{"formula": "Ti2PtPdGe2", "sg": "Pm, no. 6", "case": "neutral Ge monovacancy (V_Ge) (site 6 of 8), 48-site supercell, all Δμ = 0 relative to the elemental phases", "xc": "DFT (r2SCAN)", "formation energy E_f [eV]": 4.03}
{"formula": "SrMgCu2", "sg": "P6_3/mmc, no. 194", "case": "neutral interstitial Cu (Cu_i), 32-site supercell, all Δμ = 0 relative to the elemental phases", "xc": "hybrid DFT (HSE06)", "remark": "doubtful: it includes the strain energy of another functional's geometry", "formation energy E_f [eV]": 0.87}
{"formula": "CaNiCuSi2", "sg": "I-4m2, no. 119", "case": "neutral Cu monovacancy (V_Cu), 25-site supercell, all Δμ = 0 relative to the elemental phases", "xc": "r2SCAN+rVV10", "formation energy E_f [eV]": 1.18}
{"formula": "TaNi3", "sg": "Pm-3n, no. 223", "case": "neutral Ta monovacancy (V_Ta), nickel-rich, 32 atoms/cell", "xc": "DFT-PBEsol", "formation energy E_f [eV]": 3.20}
{"formula": "Sn4Ge9Si3", "sg": "P1", "case": "neutral Si vacancy (next to 3 Ge and 1 Sn), 32-atom cell, from the pure elements", "xc": "DFT-PBEsol", "remark": "doubtful", "formation energy E_f [eV]": 1.08}
{"formula": "TaPO5", "sg": "P4/nmm, no. 129", "case": "neutral P monovacancy (V_P), 28-site supercell, all Δμ = 0 relative to the elemental phases", "xc": "r2SCAN-L", "remark": "doubtful: it includes the strain energy of another functional's geometry", "formation energy E_f [eV]": 15.06}
{"formula": "Fe3Co4", "sg": "I4/mmm, no. 139", "case": "neutral Co-on-Fe antisite defect (Co_Fe) (site 1 of 2), iron-rich, 35 atoms/cell", "xc": "r2SCAN+rVV10", "remark": "doubtful: it includes the strain energy of another functional's geometry", "formation energy E_f [eV]": 0.96}
{"formula": "Cd4Zn4SSe7", "sg": "P3m1, no. 156", "case": "neutral Se monovacancy (V_Se) (site 7 of 7), 48-site supercell, all Δμ = 0 relative to the elemental phases", "xc": "SevenNet-l3i5 (machine-learned potential)", "formation energy E_f [eV]": 3.19}
{"formula": "Ba2CuZn3Sn4", "sg": "P-4m2, no. 115", "case": "neutral Zn monovacancy (V_Zn) (5-fold site), 30-site supercell, all Δμ = 0 relative to the elemental phases", "xc": "DFT (r2SCAN)", "remark": "doubtful", "formation energy E_f [eV]": 0.72}
{"formula": "PtNi5GeSi5", "sg": "Pm, no. 6", "case": "neutral interstitial B (B_i), 24-site supercell, all Δμ = 0 relative to the elemental phases", "xc": "MACE-MPA-0 (machine-learned potential)", "formation energy E_f [eV]": 1.51}
{"formula": "Ir3PtAl4", "sg": "P4/mmm, no. 123", "case": "neutral Pt monovacancy (V_Pt), 32-site supercell, all Δμ = 0 relative to the elemental phases", "xc": "DFT (LDA)", "remark": "doubtful: it includes the strain energy of another functional's geometry", "formation energy E_f [eV]": 2.03}
{"formula": "CaZn4Si3", "sg": "P4/mmm", "case": "neutral Ca interstitial, 32-atom cell, from the pure elements", "xc": "r2SCAN+rVV10", "formation energy E_f [eV]": 1.03}